Calculated properties

Calculations on PbPd7 (I4/mmm) with PET-OMAD-S (machine-learned potential) yield a bulk modulus K of 167 GPa.

With EV93, we obtain for Sr2MgBi2 (Cmc21) a calculated Eg of 0.77 eV.

With r2SCAN meta-GGA, we obtain for Al4PAs2Sb (Pmm2) a ΔHf of -0.54 eV/atom.

With DFT (PBEsol), we obtain for AlCr2B2 (Cmmm) an electronic density of states near the Fermi level (within about 0.4 eV) of 0.557 states/eV per atom.

With DFT (PBEsol), we obtain for GaZr2N (R-3m) a bulk resistivity × MFP, directional mean of 16.78 10⁻¹⁶ Ω m², a ρλ perpendicular to the c-axis of 17.28 10⁻¹⁶ Ω m², a (ρλ)_c of 15.87 10⁻¹⁶ Ω m², a ν_VRH of 0.270, a longitudinal wave velocity of the polycrystalline aggregate of 6.144 km/s and an aggregate shear-wave velocity VS of 3.450 km/s.

With r2SCAN meta-GGA, we obtain for SnCdMgS3 (P3m1) an average electron effective mass of 0.29 m0.

With PET-OMat-S (machine-learned potential), we obtain for PbNb2GaSb2 (P-4m2) an elastic stiffness coefficient c44 of 66.31 GPa, a ν_VRH of 0.259, a longitudinal wave velocity of the polycrystalline aggregate of 4.492 km/s, an aggregate shear-wave velocity VS of 2.562 km/s and a Debye temperature from elastic constants of 305.6 K.

With HSE12s+SOC, we obtain for WHf3Ti2C3 (P3m1) a calculated Eg of 0.00 eV.

Calculations on CaZn4Se4Te (Imm2) (+4.5% shear strain between [100] and [010]) with DD-r²SCANH+SOC yield a calculated Eg of 2.23 eV.

With HSE06 hybrid DFT, we obtain for YScIn2N4 (P4mm) a calculated Eg of 1.64 eV.

With SCAN, we obtain for Cu2PtZr (P4/mmm) a calculated Eg of 0.00 eV.

Calculations on SeP2O6F2 (P-3) with LAK (remark: doubtful: it includes the strain energy of another functional's geometry) yield a ΔHf of -1.90 eV/atom.